compound; space group; method; net spin moment [μB/atom]
Ti6VRu5; Immm; DFT-r2SCAN; 0.00
CuNiCrO4; Imma; r2SCAN+U; 0.43
HfMnAs2; P-3m1; DFT-r2SCAN; 1.03
PdPt4Au; P4/mmm; DFT-r2SCAN; 0.19
CuAl2S4; P-42m; DFT-r2SCAN; 0.14
Tl2OsBr4F2; C2/m; r2SCAN+rVV10; 0.00
PuI2Br; Immm; r2SCAN+rVV10; 1.25
SrV2(P2O7)2; P-1; r2SCAN+U; 0.19
Hf2MnFe3; R-3m; DFT-r2SCAN; 1.20
Rb2NaUCl8; P2/m; r2SCAN+U; 0.08
Ce3Au6Sn5; Pmmn; DFT-r2SCAN; 0.08
Sc2TiIn3; Cmmm; DFT-r2SCAN; 0.12
MgZrAu; P-62m; DFT-r2SCAN; 0.00
Rb3Zn2F8; R-3m; DFT-r2SCAN; 0.08
K2ZnPu3O12; P-1; r2SCAN+U; 0.11
Eu3As2S8; R-3c; r2SCAN+rVV10; 0.00
Li4Mn3TaS8; R-3m; DFT-r2SCAN; 0.29
Y8NiAg2; Cm; DFT-r2SCAN; 0.11
Cr2SbS2; P21/m; DFT-r2SCAN; 0.00
Hf4CoNi3; Pmm2; DFT-r2SCAN; 0.00
Ti2NbMn; P4/mmm; DFT-r2SCAN; 0.00
MnCoPdGa; F-43m; DFT-r2SCAN; 1.29
La2CrRh3As4; P-4m2; DFT-r2SCAN; 0.30
LiU2O6; Pnn2; r2SCAN+U; 0.11